First-principles data

According to HSE06, the (100) surface of IrCoNi2Al4 (space group I4mm) (10.0 Å film) has an E_vac − EF of 5.0 eV.

At the PBEsol level, the (010) facet of V2TiC (space group Cmcm) (thickness t = 13.0 Å) shows an E_vac − EF of 4.0 eV.

According to N12, the (110) surface of YAg2Al2 (space group P4/nmm) (8.5 Å film) has an E_vac − EF of 3.9 eV.

At the r2SCAN level, the (001) facet of InIrO4 (space group P2/c) (thickness t = 10.6 Å) shows an E_vac − EF of 5.9 eV.